Calculations on the reaction O-H* + HfCl4 → O-HfCl3* + HCl on aminated m-HfO2(001) (3.8 μ-NH2 and 3.8 μ-OH per nm²) (lateral cell area: 1.06 nm²) with r2SCAN+rVV10 (remark: the slab has a lower form) yield a final-state (FS) bond length of the new Hf–O bond of 2.13 angstrom.